First-principles data

1. NH3* → NH2* + H* on Mo(110) precovered with 1.7 C6H6/nm², 1.75 nm² of surface per periodic cell: RPBE//rev-vdW-DF2 (remark: not checked against measurements) reaction energy (each species adsorbed separately) -0.78 eV
2. bare Ru(0001) surface, reaction HfCp2Cl2 → C10H9Cl2Hf* + H* (by C-H scission; HfCp2Cl2 = dichlorobis(cyclopentadienyl)hafnium) at a full inhibitor layer of acetylacetone (enol) (bound by Hacac → C5H7O2* + ½ H2; 2.5 per nm²), cell footprint 1.57 nm²: r²SCAN+rVV10 (remark: not checked against measurements; the inhibitors move aside, over an unknown barrier) reaction energy (from the separated reactants to the adsorbed products) 0.14 eV